Simulation summary

compound	space group	case	lab value	theory	remark	result
BeHgMgS3	Imm2	-	-	r2SCAN	-	harmonic mean of the directional hole effective masses 0.540 m0; median optical transition energy E_med 6.704 eV
Cu2HgSSe3Si	Cm, #8	-	-	PBEsol+U	-	harmonic mean of the directional hole effective masses 0.190 m0
HgS4SnZn2	I-42m, #121	-2% biaxial strain parallel to (001)	-	WC	-	harmonic mean of the directional hole effective masses 1.431 m0
InGaAl3Sb5	Cm	+1.6% biaxial strain in the (001) plane, other dimensions held	-	r2SCAN+rVV10	-	harmonic mean of the directional hole effective masses 0.134 m0
MnO4Zr	P2_1/c, #14	-	-	r2SCAN	-	harmonic mean of the directional hole effective masses 2.541 m0; maximum local spin moment 2.796 μB
layered hexagonal MgMoN2	-	-1.5% biaxial strain parallel to (0001)	-	optB88-vdW	-	harmonic mean of the directional hole effective masses 0.466 m0
O6PtSr2Ti	I4/m, #87	-	-	WC	doubtful	harmonic mean of the directional hole effective masses 1.812 m0
Hf2S7SeZr2	P3m1, #156	-	-	r2SCAN+D3(BJ)	-	harmonic mean of the directional hole effective masses 0.335 m0
4H-CSi	-	strained +3.6% in shear between [1-100] and [0001]	unstrained CSi (4H, P63mc): hole mass = 1 m_e (300 K)	PBEsol	-	harmonic mean of the directional hole effective masses 0.617 m0; strain energy Es 6.566 meV per atom; shearing stress (τ) 5.657 GPa
F4MnZn	P-1, #2	-	-	r2SCAN	not the ground state; doubtful	harmonic mean of the directional hole effective masses 3.957 m0
monoclinic benzene (C6H6)	P21/c	at 2 GPa	-	non-SCC DFTB+LJ (tight binding)	doubtful	harmonic mean of the directional hole effective masses 8.510 m0
C5H13Cl3N2Zn	P2_1, #4	-	-	r2SCAN+D3(BJ)	doubtful	harmonic mean of the directional hole effective masses 3.637 m0
dimorphite (As4S3)	Pnma, #62	-	-	N12	-	harmonic mean of the directional hole effective masses 1.785 m0
C28H12F4N4O2S2	P-1, #2	pressurized to 4 GPa	-	r2SCAN+D4	doubtful	harmonic mean of the directional hole effective masses 0.891 m0
AgCa2GaTe4	I-42m, #121	-	-	r2SCAN	doubtful	harmonic mean of the directional hole effective masses 1.669 m0
CH6N4O4	P2_1/c, #14	pressurized to 6 GPa	-	r2SCAN+D4	doubtful	harmonic mean of the directional hole effective masses 2.103 m0
Rn	P6_3/mmc, #194	-	-	r2SCAN+rVV10	-	harmonic mean of the directional hole effective masses 1.133 m0
C2N2S3	Pnma, #62	pressurized to 4 GPa	-	rev-vdW-DF2	-	harmonic mean of the directional hole effective masses 2.035 m0
ordered Sr0.5Ca0.5F2	P4/mmm, #123	-3% biaxial strain parallel to (001)	-	r2SCAN	-	harmonic mean of the directional hole effective masses 2.203 m0; strain energy Es 13.91 meV per atom; average in-plane normal stress (+ tensile, − compressive) -5.199 GPa
In4BP5	I-4m2	-	-	SCAN+rVV10	-	harmonic mean of the directional hole effective masses 0.178 m0
tetragonal pentaerythritol (C5H12O4)	-	pressurized to 6 GPa	-	r2SCAN+D3(BJ)	-	harmonic mean of the directional hole effective masses 1.958 m0
Nb2SbO7F	Cmmm	+3% biaxial strain in the (001) plane, other dimensions held	-	PBEsol	-	harmonic mean of the directional hole effective masses 2.415 m0; strain energy Es 33.10 meV per atom; average in-plane normal stress (+ tensile, − compressive) 13.93 GPa
fergusonite LuNbO4	C2/c	-2% uniaxial strain along [010]	-	r2SCAN+SOC	doubtful	harmonic mean of the directional hole effective masses 2.046 m0
C10H6Te2	P-1, #2	-	-	rVV10	-	harmonic mean of the directional hole effective masses 1.553 m0